Computed values

When the (11-20) surface of CeAl2Ge2 [P-3m1] (6.4 Å film) is calculated with optB86b-vdW+SOC, the density of states within about 0.2 eV of the Fermi level is 1.794 states/eV per atom, the largest spin moment on one atom is 0.885 μB and the largest orbital moment on one atom, in size is 0.721 μB.